First-principles data

Calculations on 1.0×10²¹ cm⁻³ Sb-doped SiC (polytype 4H, P63mc, Si-site dopant fraction 2.08%) (ordered neutral h-site dopants, 4 C neighbors, undoped-host lattice (r2SCAN), site sym. 3m, w/o SOC) with TASK on r2SCAN geometries (remark: not checked against measurements; another form is close in energy, and other methods may prefer it) yield a Fermi level position above the CBM (pristine host, same electron density, compensating jellium) of 0.382 eV.

Calculations on InGaZnO4 (R3m) with Hf on 25% of the Ga sites (3.1×10²¹ cm⁻³) (crystal with Ga and Zn in separate layers, periodic array of neutral dopants, at the undoped r2SCAN lattice, no spin-orbit coupling) with HSE06 on r2SCAN geometries (remark: not checked against measurements) yield a Fermi level position above the CBM (pristine host, same electron density, compensating jellium) of 2.116 eV.

Calculations on 1.3×10²¹ cm⁻³ P-doped SiC (polytype 4H, P63mc, Si-site dopant fraction 2.78%) (periodic supercell, dopant charge state q = 0, k site next to 4 C, undoped r2SCAN cell parameters, site point group 3m, SOC not included) with LAK on r2SCAN geometries (remark: not checked against measurements; another form is close in energy, and other methods may prefer it; the Fermi level is uncertain) yield an electron Fermi energy referenced to the conduction band edge of 0.359 eV.

Calculations on silicon (space group Fd-3m) substitutionally doped with bismuth to 9.2×10²⁰ atoms/cm³ (1.85 atomic percent) (without spin-orbit coupling, periodic arrangement of neutral dopant atoms, undoped bulk r2SCAN cell dimensions) with TASK on r2SCAN geometries (remark: not checked against measurements) yield an electron Fermi energy referenced to the conduction band edge of 0.270 eV.